* gas-phase dissociative ionization e⁻ + Y(NMe2)2(OH) → Y(NMe2)(OH)⁺ + NMe2 + 2 e⁻: PBE0-D3(BJ)//ωB97X-D3(BJ) (remark: not checked against measurements) thermochemical threshold energy at 0 K 8.69 eV
* P at the Cu(111)/Ti(0001) coincidence interface, one impurity atom per 0.66 nm², near-coincidence match of 4:3 surface cells, in-plane rotation 30°, misfit accommodated by straining the titanium -0.6% and -0.6%: RPBE (remark: not checked against measurements; an idealized interface, with no sites tried inside the Ti) segregation energy from a substitutional site in bulk Cu (negative if bound) (most stable site) -0.66 eV
* alpha-gallium nitride, F-for-N substitution paired with a S-for-N substitution (F_N–S_N), total spin moment of 0 μB in the +3 charge state and 1 μB in the +2 charge state, with a metastable structure in the +3 charge state: HSE06 (remark: one charge is never the lowest (negative U); the pair isn't bound at some charges; from an extrapolated curve; such values missed their lab check) relaxation energy (charge +2, from the geometry of charge +3) 1.18 eV
* hydroxylated m-HfO2(-111) slab with 2.3 singly coordinated and 2.3 bridge-bonded OH groups per nm² of surface, Ir atom (in C10H14IrO4; bonded to 4 O, and to 2 O of the surface) of the adsorbed product of the step O-H* + Ir(acac)3 → O-Ir(acac)2* + Hacac, surface concentration Γ = 0.76 nm⁻²: PBEsol ΔSCF on r2SCAN+rVV10 geometries (remark: its lab check passed, but had no case like this; its calibration, in a metal, may not carry over; the product may have lower forms; less sure for a transition metal in a compound) core-level Ir 4f7/2 binding energy (from the vacuum level of the adsorbate-free surface, calibrated to one measured line) 67.20 eV
* amorphous In-Zn oxide (In:Zn = 1:5), O atom (bonded to 1 In and 3 Zn at 1.94 to 2.12 Å), defect-free, quenched sample 6: LAK on r2SCAN geometries (remark: such values missed their lab check; a learned potential made the glass) quadrupole coupling C_Q of ¹⁷O 2.06 MHz
* rutile germania [P4_2/mnm, No. 136], Al-for-Ge substitution paired with an Al-for-Ge substitution (Al_Ge–Al_Ge), q = 0, S = 1, approx. Cs point group: PBEsol on HSE06 geometries (remark: not a gapped ground state in this method) net spin on all the Al atoms -0.01 electrons, net spin on all the Ge atoms -0.05 electrons, net spin on all the O atoms 2.06 electrons
* 4H-silicon carbide [P6_3mc, No. 186], N-for-C substitution paired with a Ti-for-Si substitution (N_C–Ti_Si), 4H polytype, charge 0, spin 1/2, on the hexagonal site of C and the quasi-cubic site of Si, about Cs symmetry, nucleus: Ti with 3 C at 2.01 to 2.13 Å and 1 N at 2.11 Å, part of the defect and with the most spin: HSE06 (remark: transition-metal guests' couplings missed their lab check; much of the isotropic part may be the PAW potential's error; the orbital term is left out, and may be large) isotropic ⁴⁷Ti hyperfine coupling a 33.9 MHz
* the gas-phase ligand exchange WH3F3 + SiH4 → WH4F2 + SiH3F: ωB97X-D3(BJ) activation entropy at 298 K and 1 bar (from separated reactants, singlet path) -151.9 J/(mol K), zero-point contribution to the activation enthalpy (from separated reactants, singlet path) 8.1 kJ/mol
* gas-phase ligand exchange between TaH3I2 and BH3 to form TaH4I and BH2I: r2SCAN-D4//ωB97X-D3(BJ) (remark: not checked against measurements) reaction enthalpy at 298 K 118.5 kJ/mol
* lead telluride(111) [Fm-3m, No. 225], outermost Pb atom of a stepped slab, thickness 18.9 Å, in-plane cell 4.62 Å × 8.00 Å: r2SCAN (remark: may depend on the slab's thickness) Bader charge 0.62 e, shortest Pb-Te distance 2.956 Å
* the gas-phase dissociative electron attachment e⁻ + GaMe3(PH3) → GaMe2(PH3)⁻ (as loosely held pieces) + CH3: CCSD(T)//ωB97X-D3(BJ) (remark: not checked against measurements) thermochemical threshold energy at 0 K 2.37 eV
* the gas-phase protolysis SiH2I2 + HBr → SiHBrI2 + H2: r2SCAN-D4//ωB97X-D3(BJ) (remark: the same calculation in ωB97M-V missed its lab check on activation energies) activation enthalpy at 298 K (from separated reactants, singlet path) 130.5 kJ/mol
* β-Si3N4(0001) functionalized with NH2 at 6.0/nm² and NH at 6.0/nm², band of the Si-N stretch of NH2 bonded to Hf and Si (the higher in wavenumber of 2 such; one mode per cell) at the reacting site before the step N-HfCl2(NH2)* + NH3 → N-HfCl(NH2)2* + HCl (earlier: HfCl4 binds at N-H and loses Cl as HCl, then NH3 replaces the grafted group's Cl with NH2, releasing HCl), 1.5 nm² per periodic cell: PBEsol (remark: not checked against measurements) infrared intensity (per cell, field normal to the surface) 49 km/mol
* free-standing (001) slab of polar orthorhombic (Pca21) ZrO2 with 8 cation layers, polar c axis, 1 O²⁻ moved from the negative face to the positive face per 1×2 surface supercell of 53 Å²: r2SCAN+rVV10 (remark: not checked against measurements) change from the bulk in the spacing between cation layers 1 and 2 (counted from the polarization's positive face) 1.2 %, change from the bulk in the spacing between cation layers 2 and 3 (counted from the polarization's positive face) -1.2 %, change from the bulk in the spacing between cation layers 5 and 6 (counted from the polarization's positive face) -0.1 %, change from the bulk in the spacing between cation layers 6 and 7 (counted from the polarization's positive face) 0.5 %
* crystalline AlSb (F-43m) containing 6.25 Ge_Sb impurities per hundred Sb sites (1.1×10²¹ cm⁻³), periodic dopant array, charge state q = 0, cell fixed to the undoped r2SCAN+rVV10 lattice, no SOC: HSE06 on r2SCAN geometries (remark: this method missed its lab check) optical effective mass of the holes 0.432 m_e, unscreened plasma energy 1.85 eV
* amorphous gallium zinc oxide with an atomic Ga:Zn ratio of 1:1, O atom (bonded to 3 Ga; 3.12 Å from the defect) at an O vacancy with one H 2.2 Å away (charge -1; as H on metal; the missing O was bonded to 2 Ga and 2 Zn; the metals nearest to the vacant site are Ga at 1.4 Å, Ga at 1.6 Å, Zn at 2.1 Å, Zn at 2.6 Å and Zn at 2.7 Å): LAK on r2SCAN geometries (remark: such values missed their lab check; a learned potential made the glass; metals trap two of the electrons) quadrupole coupling C_Q of ¹⁷O 5.05 MHz